Calculated properties

crystal; symmetry; method; result
Rh₃PtSi₂ (rhodium platinum silicide); Pmc2₁, no. 26; r²SCAN; ρ × λ (worst axis) 22.1 ×10⁻¹⁶ Ω m²
Fr2TaPo3O12; R-3m; r²SCAN; ρ × λ (worst axis) 74.3 ×10⁻¹⁶ Ω m²
TaNiIr; C2/m; r²SCAN; ρ × λ (worst axis) 19.1 ×10⁻¹⁶ Ω m²
HfTiSn; P63/mmc; r²SCAN; ρ × λ (worst axis) 146 ×10⁻¹⁶ Ω m²
Y-Sc-Ru compound YSc₂Ru; Cmcm, no. 63; r²SCAN; "ρ × λ (worst axis) 37.5 ×10⁻¹⁶ Ω m²; current spin polarisation P 20 %"
LaZn₂Sb₂ (lanthanum zinc antimonide); Cmcm, no. 63; r²SCAN; ρ × λ (worst axis) 242 ×10⁻¹⁶ Ω m²
La4YSe7; Cm; r²SCAN+rVV10; ρ × λ (worst axis) 275 ×10⁻¹⁶ Ω m²
Ba-Sr-Ga-Sn compound BaSr₂Ga₂Sn₂; Immm, no. 71; r²SCAN; ρ × λ (worst axis) 237 ×10⁻¹⁶ Ω m²
LaRh₂As₂ (lanthanum rhodium arsenide); C2/m, no. 12; r²SCAN; ρ × λ (worst axis) 22.5 ×10⁻¹⁶ Ω m²
LaMnFeSi2; I-4m2; r²SCAN; ρ × λ (worst axis) 108 ×10⁻¹⁶ Ω m²
Sc2MnFeSi2C; Cm; r²SCAN; ρ × λ (worst axis) 66.0 ×10⁻¹⁶ Ω m²
Pd-Pt-Cu-Au compound Pd₂PtCu₂Au₂; C2/m, no. 12; r²SCAN; ρ × λ (worst axis) 17.4 ×10⁻¹⁶ Ω m²
K₂TlCu₂Cl₆ (potassium thallium copper chloride); C2/m, no. 12; r²SCAN+U+rVV10; "ρ × λ (worst axis) 679 ×10⁻¹⁶ Ω m²; current spin polarisation P -100 %"
Ni3B; Cmcm; r²SCAN; ρ × λ (worst axis) 9.41 ×10⁻¹⁶ Ω m²
Mg-Au-Al compound MgAu₇Al₂; I4/mmm, no. 139; r²SCAN; ρ × λ (worst axis) 12.5 ×10⁻¹⁶ Ω m²
V-Mo-Ru compound V₄MoRu₃; Pmmm, no. 47; r²SCAN; "ρ × λ (worst axis) 12.6 ×10⁻¹⁶ Ω m²; current spin polarisation P 13 %"
Hf₂ZrTiN (hafnium zirconium titanium nitride); P4/mmm, no. 123; r²SCAN; ρ × λ (worst axis) 19.6 ×10⁻¹⁶ Ω m²
Ca2Zn3Ga4Si; P-4m2; r²SCAN; ρ × λ (worst axis) 143 ×10⁻¹⁶ Ω m²
Nb2FeP; P21/m; r²SCAN; ρ × λ (worst axis) 33.9 ×10⁻¹⁶ Ω m²
LaTiPO; P4/nmm, no. 129; r²SCAN; ρ × λ (worst axis) 687 ×10⁻¹⁶ Ω m²
Y3RhPt2InGe2; Amm2; r²SCAN; ρ × λ (worst axis) 48.6 ×10⁻¹⁶ Ω m²
Sr-Ni-Cu-Zn compound Sr₂NiCu₆Zn; C2/m, no. 12; r²SCAN; ρ × λ (worst axis) 26.3 ×10⁻¹⁶ Ω m²
SrZn2Ge2; P4/nmm; r²SCAN; ρ × λ (worst axis) 119 ×10⁻¹⁶ Ω m²
Mg-Pd-Au compound Mg₃Pd₂Au₂; C2/m, no. 12; r²SCAN; ρ × λ (worst axis) 11.5 ×10⁻¹⁶ Ω m²
Ba₃FeSb₂O₉; C2/m, no. 12; r²SCAN+U; ρ × λ (worst axis) 494 ×10⁻¹⁶ Ω m²
Cu-Zn-Al compound Cu₁₂ZnAl₃; P4/mmm, no. 123; r²SCAN; ρ × λ (worst axis) 8.58 ×10⁻¹⁶ Ω m²
Sr-Ga-Sn compound Sr₂Ga₃Sn; Fmmm, no. 69; r²SCAN; ρ × λ (worst axis) 67.4 ×10⁻¹⁶ Ω m²
Y3Fe2Si4; C2/m; r²SCAN; ρ × λ (worst axis) 74.4 ×10⁻¹⁶ Ω m²
Ta-V compound Ta₂V; Cmcm, no. 63; r²SCAN; ρ × λ (worst axis) 38.5 ×10⁻¹⁶ Ω m²
Ca₄Ag₂N (calcium silver nitride); I4₁/amd, no. 141; r²SCAN; ρ × λ (worst axis) 39.3 ×10⁻¹⁶ Ω m²
Sr-Zn-Al compound SrZnAl; C2/m, no. 12; r²SCAN; ρ × λ (worst axis) 29.5 ×10⁻¹⁶ Ω m²
Ca₂ZnSi₃ (calcium zinc silicide); Imm2, no. 44; r²SCAN; ρ × λ (worst axis) 25.4 ×10⁻¹⁶ Ω m²